formula	system	method	remark	IR intensity per cell with the field normal to the surface [km/mol]
alpha-cristobalite SiO<sub>2</sub> (101) surface carrying 4.9 × 10¹⁴ single silanols/cm²	band of the Si-O stretch of OH bonded to Si (mixed with the bend of OH bonded to Si; the lower in wavenumber of 2 such; one mode per cell) at the reacting site after the step O-HfCl3* + H2O → O-HfCl2(OH)* + HCl (earlier: HfCl4 binds at O-H and loses Cl as HCl), cell area 1.6 nm²	DFT (PBEsol)	not checked against measurements; the product may have lower forms	34